Calculated properties

compound, space group, theory, m_e* [m_0]
CsLiSnCl6, P312, r2SCAN+rVV10, 1.60
CsRbLiI3, Cmcm, r2SCAN+rVV10, 0.35
Ca2Ru7O18, P-1, DFT (r2SCAN), 3.40
trigonal Ca6N3Br2Cl, "P-3m1, no. 164", DFT (r2SCAN), 0.62
tetragonal MgZnS2, "P-4m2, no. 115", DFT (r2SCAN), 0.25
RbAlBr6, P1, r2SCAN+rVV10, 1.60
tetragonal LiAgNp2O2Te2, "P-4m2, no. 115", DFT (r2SCAN), 2.90
LuAlO3, I4/mcm, DFT (r2SCAN), 0.70
monoclinic KIn2UCl8, "P2/m, no. 10", r2SCAN+rVV10, 5.10
tetragonal PdInTaO6, "P42nm, no. 102", DFT (r2SCAN), 0.78
tetragonal Pb2B2S5, "P41212, no. 92", DFT (r2SCAN), 0.67
orthorhombic Sr2Pb, "Pnma, no. 62", DFT (r2SCAN), 0.10
orthorhombic SrSnTeSe, "Pmm2, no. 25", r2SCAN+rVV10, 0.31
Cs2UIBr5, I4mm, r2SCAN+U, 9.50
tetragonal BiOBr, -, r2SCAN+rVV10, 0.36
triclinic ZnTiO3, "P-1, no. 2", DFT (r2SCAN), 3.90
orthorhombic Ba2P2O7, "Pnma, no. 62", DFT (r2SCAN), 0.58
triclinic AuGaI3Br, "P1, no. 1", r2SCAN+rVV10, 0.83
tetragonal Ba3Ti2S7, "I4/mmm, no. 139", DFT (r2SCAN), 0.25
monoclinic Sb4(P2Se6)3, "P21/c, no. 14", r2SCAN+rVV10, 1.00
monoclinic ZnVO(SeO3)2, "P21/c, no. 14", r2SCAN+U, 2.80
rhombohedral NaTlS2, "R-3m, no. 166", DFT (r2SCAN), 0.43
triclinic C26H34N8NiO6S2, "P-1, no. 2", r2SCAN+rVV10, 38.00
trigonal Rb2Tl4O7, "P-31m, no. 162", DFT (r2SCAN), 0.20
tetragonal NpOBr4, "I4/m, no. 87", r2SCAN+rVV10, 3.70
monoclinic Rb2AcNpSe4, "P2/m, no. 10", r2SCAN+rVV10, 0.53
Rb3Tl3HgF8, R-3m, DFT (r2SCAN), 0.80
SiHTe, C2/m, r2SCAN+rVV10, 0.48
orthorhombic LuYO3, "Pnma, no. 62", DFT (r2SCAN), 0.51
orthorhombic BeSnN2, "Pna21, no. 33", DFT (r2SCAN), 0.24
monoclinic BaV2MoO8, "C2/m, no. 12", r2SCAN+U, 14.00
triclinic C7H12AgBrN2O7S, "P-1, no. 2", r2SCAN+rVV10, 5.90